Ga2Pd3Ba (P6/mmm, #191) | DFT-PBEsol | density of states within about 0.4 eV of the Fermi level: 0.322 states/eV per atom
Zr3ScIr6In4 (Pm) | DFT-r2SCAN | density of states within about 0.4 eV of the Fermi level: 0.545 states/eV per atom | energy of mixing from Sc2Ir3In2 and Zr2Ir3In2 in the R3m structure: 2.807 meV/atom
Ca4Ni3Bi8 (P-4m2), neutral Ca vacancy (11-fold site), 30-atom cell | DFT-r2SCAN | density of states within about 0.4 eV of the Fermi level: 0.590 states/eV per atom
Rh4YLaSi4 (Cmmm, #65), nickel replacing silicon (NiSi) (site 1 of 2), sublattice concentration 1/12 | DFT-r2SCAN | density of states within about 0.4 eV of the Fermi level: 0.455 states/eV per atom
AlZnNi4Hf2 (P-3m1, #164), tin replacing aluminum (SnAl), sublattice concentration 1/4 | DFT-PBEsol | density of states within about 0.4 eV of the Fermi level: 0.600 states/eV per atom
GaNb2B (P63/mmc, #194) | optB86b-vdW | density of states within about 0.4 eV of the Fermi level: 0.314 states/eV per atom
Mo2Ta (I4/mmm, #139), neutral tantalum vacancy defect (VTa), supercell of 27 atoms | MVS | density of states within about 0.4 eV of the Fermi level: 0.639 states/eV per atom
TaCoSi (Pnma) | DFT-HSE06 | density of states within about 0.4 eV of the Fermi level: 0.205 states/eV per atom
tantalum disulphide (R-3m, #166), gold replacing tantalum (AuTa), sublattice concentration 1/8 | HSEsol | density of states within about 0.4 eV of the Fermi level: 0.385 states/eV per atom
Ga2Rh2Ge (P-3m1, #164), silicon replacing gallium (SiGa), sublattice concentration 1/12 | DFT-PBEsol | density of states within about 0.4 eV of the Fermi level: 0.481 states/eV per atom
In2AuTi (P4/mmm, #123), cadmium replacing indium (CdIn), sublattice concentration 1/16 | r2SCAN+SOC | density of states within about 0.4 eV of the Fermi level: 0.543 states/eV per atom
Cu2MnO5 (C2/m, #12), neutral manganese antisite on the copper site (MnCu) (4-fold site), supercell of 32 atoms | DFT-PBEsol | density of states within about 0.4 eV of the Fermi level: 0.515 states/eV per atom | spin polarisation near the Fermi level: 21.58 % | net spin moment of the cell: 3.264 μB | largest spin moment on one atom: 2.525 μB
Hf6CN5 (R-3, #148) | HISS | density of states within about 0.4 eV of the Fermi level: 0.162 states/eV per atom
In2Al16Cu9Ag9 (Cm, #8), dopants on nearby sites | DFT-PBEsol | density of states within about 0.4 eV of the Fermi level: 0.306 states/eV per atom | interaction energy of the pair (negative for attraction): -0.213 eV
BiSn2Pd9 (P4/mmm, #123) | AM05 | density of states within about 0.4 eV of the Fermi level: 0.359 states/eV per atom
W2GeSi3 (Immm) | DFT-r2SCAN | density of states within about 0.4 eV of the Fermi level: 0.127 states/eV per atom
Hf2S3 (R-3, #148) | DFT-PBEsol (remark: doubtful: it relaxed to a cell whose proportions differ from the given one's by over 8%) | density of states within about 0.4 eV of the Fermi level: 0.369 states/eV per atom
AuRhV3 (I4mm, #107), silver replacing rhodium (Ag_Rh), sublattice concentration 1/5 | vdW-DF3-opt2 | density of states within about 0.4 eV of the Fermi level: 0.897 states/eV per atom
Rh5Sc2P2 (P4/mmm, #123) | rVV10 | density of states within about 0.4 eV of the Fermi level: 0.527 states/eV per atom
Sc5Pd4Zn (P4/mmm) | DFT-r2SCAN | density of states within about 0.4 eV of the Fermi level: 0.675 states/eV per atom
Y2MnPt3Si4 (P-4m2), Mo substituting for Mn, 1 in 4 | DFT-r2SCAN | density of states within about 0.4 eV of the Fermi level: 0.364 states/eV per atom | spin polarisation near the Fermi level: -1.04 % | net spin moment of the cell: 10.09 μB | largest spin moment on one atom: 3.677 μB
NbHf4N4 (I4/m, #87), neutral interstitial hydrogen (H_i), supercell of 36 atoms | DFT-r2SCAN | density of states within about 0.4 eV of the Fermi level: 0.273 states/eV per atom
Pt3HfSe5Te3 (P3m1, #156), neutral tellurium vacancy defect (VTe) (site 2 of 3), supercell of 36 atoms | rVV10 | density of states within about 0.4 eV of the Fermi level: 0.421 states/eV per atom
FeMnZrHf (F-43m, #216), neutral zirconium antisite on the manganese site (ZrMn), supercell of 32 atoms | DFT-PBEsol | density of states within about 0.4 eV of the Fermi level: 0.947 states/eV per atom | net spin moment of the cell: 0.000 μB | largest spin moment on one atom: 0.000 μB